Simulation summary

Y4MnFe2AlO12 (space group P21/c); HSE06; theoretical Eg^SOC 2.78 eV
Fe4GaMnO24Sc2Y8 (space group Cc); HSE06; theoretical Eg^SOC 2.73 eV
Cs2Cu2Fe2LiSe8Ta (space group P2); HSE06; theoretical Eg^SOC 1.50 eV
B14Ca2Hf7O42Sr5 (space group P-1); PBE0; theoretical Eg^SOC 7.83 eV; crystallographic density Dx 5.15 g/cc; E_hull (compound itself excluded from the hull) 4 meV/atom